| Compound | Case | Method | Remark | Ge-H bond distance [Å] | Adsorbate–surface Ge–Pd bond length [Å] | Height relative to the topmost heavy atom of the surface before adsorption [Å] |
|---|---|---|---|---|---|---|
| clean (111) surface of palladium | Ge atom (in GeH; bonded to H, and to 3 Pd of the surface) of reacted GeH4 (split into GeH (on Pd) and 3 × H (on Pd)), θ = 0.95 nm⁻² | r2SCAN+rVV10 | other products may be lower | 1.54 | 2.34 | 1.8 |